First-principles data

Within r²SCAN+rVV10, Pd2SiS4 (P4/nmm) is found to have a density of 3.94 g/cm³, an energy above competing phases of 107 meV/atom and a cohesive energy of 4.20 eV/atom.
K4NiO4 (P42/nmc) was studied in r2SCAN meta-GGA, where its energy of formation equals -1.28 eV/atom.
Within r²SCAN+U, BeCoCl4 (I-4) (remark: the magnetic order is undecided) is found to have a largest atomic moment of 2.60 μB, a magnetisation of 0.25 T and a lead of parallel spins over the best other order of 0.0 meV per magnetic atom.
Within r²SCAN+rVV10, CsK2BeCl5 (I4/mcm) is found to have a volume of 27.0 Å³/atom.
La3TlN (Pm-3m) was studied in DFT (PBE), where its volume equals 27.2 Å³/atom.
NaCuSb (P63/mmc) was studied in r2SCAN meta-GGA, where its energy of formation equals -0.18 eV/atom.
Within r²SCAN+rVV10, IrTeCl (Pmmn) (treated as non-magnetic) is found to have an energy of formation of -0.45 eV/atom.
Within r2SCAN meta-GGA, CsPt4Si4 (I4/m) is found to have a shear modulus of 34.3 GPa and a Young's modulus of 92.8 GPa.
monoclinic CuF2 (P21/c) was studied in constrained RPA (on PBEsol's bands without spin), where its repulsion U in the frontier d bands by constrained RPA equals 1.6 eV, its ratio U/W of the frontier d bands by constrained RPA equals 1.16 and its ratio of the cost of moving an electron between two ions to its orbitals' spread by hopping equals 1.34.
Co3O2(BO3) (P2/m) was studied in r²SCAN+U, where its density equals 5.26 g/cm³, its energy above competing phases equals 44 meV/atom and its states at Fermi level equals 0.26 per eV per atom.
Ni3Si (P63/mmc) was studied in r2SCAN meta-GGA, where its volume equals 10.4 Å³/atom.
Cs2VBr6 (I4/mmm) was studied in r²SCAN+U, where its energy of formation equals -1.44 eV/atom.
Bi2Te3 (C2/m) was studied in r²SCAN+rVV10, where its net moment equals 0.00 μB/atom.
Within r²SCAN+rVV10, Tl2Sb2S (R3m) is found to have a shear modulus of 12 GPa and a Young's modulus of 31 GPa.
CsP2O4N (Pmn21) was studied in r2SCAN meta-GGA, where its net moment equals 0.00 μB/atom.
Within PBE0, RbClO4 (I41/amd) is found to have a net moment of 0.00 μB/atom.
Within r²SCAN+rVV10, Na12O5Cl2 (I4/mmm) is found to have a net moment of 0.00 μB/atom.
Within DFT (PBE), EuCo2Si2 (I4/mmm) is found to have a shear modulus of 82.8 GPa and a Young's modulus of 199 GPa.
LuSb3F12 (Cm) was studied in r²SCAN+D3, where its net moment equals 0.00 μB/atom.
Within r²SCAN+U, Ba2FeUO6 (I4/mmm) is found to have an energy of formation of -3.09 eV/atom.
Within HSE06 hybrid DFT, LiLa(CN2)2 (P21/m) is found to have a computed least direct gap of 4.58 eV.
Within r²SCAN+U, ordered Rb0.5K1.5MnF6 (P-4m2) is found to have an energy of formation of -2.93 eV/atom.
LaMgCu2 (R-3m) was studied in r2SCAN meta-GGA, where its density equals 5.77 g/cm³, its energy above competing phases equals 24 meV/atom, its cohesive energy equals 3.51 eV/atom and its states at Fermi level equals 0.70 per eV per atom.
Within r²SCAN+U+rVV10, Sr3Fe2O5 (Immm) is found to have a net moment of 0.00 μB/atom.